Computed values

initially bare monoclinic HfO2(-111), then modified (O replaced by 2 Br: 0.8 per nm²), recoil ejection of Br from the surface, kick along the outward normal to the Br atom, which has 2 Br-Hf bonds to the surface and lies 0.20 Å below the highest atom, 1.31 nm² cell at 0 K; r2SCAN; mean length of its Br-Hf bonds to the surface (before the kick) 2.78 Å; q(Br) of the kicked atom (Bader partitioning, before recoil) -0.66 e; avg. Bader charge (bonded Hf neighbors, pre-kick) 2.58 e